First-principles data

DFT-r2SCAN gives a Zn atom (bonded to 5 O; 2.30 Å from the defect) at interstitial H (charge -1; as a hydroxyl; nearest metals Zn at 2.3 Å, Ga at 2.3 Å, In at 2.5 Å, Ga at 2.8 Å and In at 2.8 Å) in amorphous InGaZnO4 (cooled at 3 K/ps) (remark: not checked against measurements; a learned potential made the glass; it may ionize in a larger cell; metals trap two of the electrons, and in HSE06 such forms are almost never as stable as charge +1; without the cell's charged background, about 0.2 eV higher per unit of positive charge; with the core hole its sign may differ) an initial-state Zn 1s core-level binding energy shift relative to the Zn average in the defect-free film of 0.23 eV and a ΔEB(Zn 1s, initial state) with respect to the same site in the defect-free cell of -0.15 eV.